Q: What does ωB97X-D3(BJ) give for gaseous Zn(SiCl3)Cl (name: chloro(trichlorosilyl)zinc)?
A: The r(Zn-Si) is 2.328 angstrom, the Zn–Cl distance (center to ligand) is 2.101 angstrom and the chlorine–zinc–silicon angle is 180 °.